Task: estimate the SOGGA result for In at the Si position (InSi) in tetragonal SrCu$_2$SiS$_4$ (space group I$\bar{4}$2m) (1 in every 4 substituted) (remark: doubtful: the moment doesn't fit the electron count, so bands are partly filled on this k-mesh).
Answer: net μ$_{spin}$ per cell 0.847 μ_B and highest spin magnetic moment among all atomic sites 0.055 μ_B

Q: What does GGA-PBEsol give for a neutral vacant In site (VIn) (site 4 of 4) in monoclinic In$_2$GaP$_2$As (space group Cm) (36 atoms per supercell) (remark: doubtful)?
A: The net μ$_{spin}$ per cell is 0.333 μ_B and the highest spin magnetic moment among all atomic sites is 0.102 μ_B.